First-principles data

DFT-r2SCAN predicts that the 13 O atoms (those within 4 Å of the defect) at an O vacancy (charge 0; the missing O was bonded to 3 In; nearest metals In at 1.7 Å, In at 1.9 Å, In at 2.0 Å, Zn at 3.1 Å and Zn at 3.4 Å) in low-density amorphous InGaZnO4 (4.75 g/cm³) (remark: not checked against measurements; a learned potential made the glass) has a mean initial-state O 1s binding-energy shift (relative to the same atoms without the defect) of 0.05 eV.